r²SCAN+rVV10 gives Co(CO)₃(NO) adsorbate on the clean (111) surface of copper (coverage 1.14 per nm², intact) a largest Co-C bond length change upon adsorption of 0.032 Å.